We ran r²SCAN+rVV10 on Ag2MnSe3S (Pc) and found that its enthalpy of formation is -0.4 eV/atom. We ran r²SCAN+U+rVV10 on Ga₂SnVO₄ (P3) and found that its enthalpy of formation is -1.9 eV/atom. We ran r²SCAN+rVV10 on SnMoO5 (I-4m2) and found that its enthalpy of formation is -1.9 eV/atom. When FeGa₂S₅ (Pmn2₁) is calculated with HSE06+D3, the enthalpy of formation is -0.7 eV/atom. We ran r²SCAN on Cr₂Co₄P₃ (P-6) and found that its enthalpy of formation is -0.5 eV/atom. When α-tin tungstate is calculated with HSE06, the enthalpy of formation is -1.8 eV/atom. Measurements on SnWO4 (phase not stated) find a formation enthalpy of -1163 kJ/mol (298 K). When TiIrSiO₆ (P4₂nm) is calculated with r²SCAN+U, the enthalpy of formation is -2.4 eV/atom. When Hf₂MoO₇ (Cc) is calculated with r²SCAN+rVV10, the enthalpy of formation is -3.1 eV/atom.